Computed values

## shcherbinaite (V2O5), biaxial ε_∥ = +3%, (100) plane
PBEsol+DMFT results
long-time d-shell moment in the paramagnet (maximum over sites): 0.000 μ_B
largest instantaneous d-electron local moment: 1.465 μ_B

## MoPt4 (I4/m, No. 87)
PBEsol+DMFT results
long-time d-shell moment in the paramagnet (maximum over sites): 0.129 μ_B
largest instantaneous d-electron local moment: 1.801 μ_B
mass enhancement factor: 1.038

## CrNb2CN2 (Immm)
PBEsol+DMFT results
long-time d-shell moment in the paramagnet (maximum over sites): 2.225 μ_B
largest instantaneous d-electron local moment: 2.702 μ_B

## Co2RhAl (P4/mmm)
PBEsol+DMFT results
long-time d-shell moment in the paramagnet (maximum over sites): 0.976 μ_B
largest instantaneous d-electron local moment: 1.657 μ_B
mass enhancement factor: 2.612

## Sc6Ir3RuTl2 (I4mm, No. 107)
PBEsol+DMFT results
long-time d-shell moment in the paramagnet (maximum over sites): 0.046 μ_B
largest instantaneous d-electron local moment: 1.444 μ_B
mass enhancement factor: 1.011

## Ta3TiCN3 (Pm)
PBEsol+DMFT results
long-time d-shell moment in the paramagnet (maximum over sites): 0.141 μ_B
largest instantaneous d-electron local moment: 1.445 μ_B
mass enhancement factor: 1.062

## BaMn2Bi2 (I4/mmm, No. 139), under 1.5 GPa
PBEsol+DMFT results
long-time d-shell moment in the paramagnet (maximum over sites): 4.692 μ_B
largest instantaneous d-electron local moment: 4.728 μ_B

## TiIrCoAl (F-43m, No. 216), under 8 GPa
PBEsol+DMFT results
long-time d-shell moment in the paramagnet (maximum over sites): 0.640 μ_B
largest instantaneous d-electron local moment: 1.545 μ_B
mass enhancement factor: 2.030

## KRhF6 (R-3)
PBEsol+DMFT results
long-time d-shell moment in the paramagnet (maximum over sites): 1.672 μ_B
largest instantaneous d-electron local moment: 2.036 μ_B

## MoP (P-6m2), +3% biaxial strain in the (11-20) plane, other dimensions held
PBEsol+DMFT results
long-time d-shell moment in the paramagnet (maximum over sites): 0.087 μ_B
largest instantaneous d-electron local moment: 1.736 μ_B
mass enhancement factor: 1.101

## GaNbO4 (I-4, No. 82), in the GaVO4 lattice
PBEsol+DMFT results
long-time d-shell moment in the paramagnet (maximum over sites): 0.042 μ_B
largest instantaneous d-electron local moment: 1.387 μ_B

## SrCoO2 (P3121, No. 152)
PBEsol+DMFT results
long-time d-shell moment in the paramagnet (maximum over sites): 2.824 μ_B
largest instantaneous d-electron local moment: 2.857 μ_B

## ScV2N3 (Immm, No. 71)
PBEsol+DMFT results
long-time d-shell moment in the paramagnet (maximum over sites): 0.525 μ_B
largest instantaneous d-electron local moment: 1.807 μ_B
mass enhancement factor: 1.667

## ZrNi2P2 (I4/mmm, No. 139), biaxial ε_∥ = -0.5%, (100) plane
PBEsol+DMFT results
long-time d-shell moment in the paramagnet (maximum over sites): 0.000 μ_B
largest instantaneous d-electron local moment: 0.951 μ_B
mass enhancement factor: 1.073

## SrCu3SO3 (Pm)
PBEsol+DMFT results
long-time d-shell moment in the paramagnet (maximum over sites): 0.385 μ_B
largest instantaneous d-electron local moment: 0.856 μ_B
mass enhancement factor: 2.489

## ScTiB4 (P6/mmm, No. 191), (1,1) superlattice
PBEsol+DMFT results
long-time d-shell moment in the paramagnet (maximum over sites): 0.037 μ_B
largest instantaneous d-electron local moment: 1.539 μ_B
mass enhancement factor: 1.044

## VRe (Pm-3m)
PBEsol+DMFT results
long-time d-shell moment in the paramagnet (maximum over sites): 0.086 μ_B
largest instantaneous d-electron local moment: 1.754 μ_B
mass enhancement factor: 1.082

## Rh2Ni3 (I4/mmm, No. 139)
PBEsol+DMFT results
long-time d-shell moment in the paramagnet (maximum over sites): 0.289 μ_B
largest instantaneous d-electron local moment: 1.267 μ_B
mass enhancement factor: 1.715

## LaCoNiP2 (I-4m2, No. 119), biaxial ε_∥ = +2%, (001) plane
PBEsol+DMFT results
long-time d-shell moment in the paramagnet (maximum over sites): 0.459 μ_B
largest instantaneous d-electron local moment: 1.443 μ_B
mass enhancement factor: 1.471

## ordered V3Ge0.5Sn0.5 (Pm-3, No. 200)
PBEsol+DMFT results
long-time d-shell moment in the paramagnet (maximum over sites): 0.329 μ_B
largest instantaneous d-electron local moment: 1.909 μ_B
mass enhancement factor: 1.345

## LaRhGe (I41md, No. 109)
PBEsol+DMFT results
long-time d-shell moment in the paramagnet (maximum over sites): 0.051 μ_B
largest instantaneous d-electron local moment: 1.183 μ_B
mass enhancement factor: 1.056

## CrFe2Pd2 (I4/mmm)
PBEsol+DMFT results
long-time d-shell moment in the paramagnet (maximum over sites): 2.736 μ_B
largest instantaneous d-electron local moment: 3.313 μ_B

## Hf2NbCN2 (I4/mmm, No. 139)
PBEsol+DMFT results
long-time d-shell moment in the paramagnet (maximum over sites): 0.100 μ_B
largest instantaneous d-electron local moment: 1.639 μ_B
mass enhancement factor: 1.049

## FeNi4 (Immm), +3% biaxial strain in the (100) plane
PBEsol+DMFT results
long-time d-shell moment in the paramagnet (maximum over sites): 2.488 μ_B
largest instantaneous d-electron local moment: 2.740 μ_B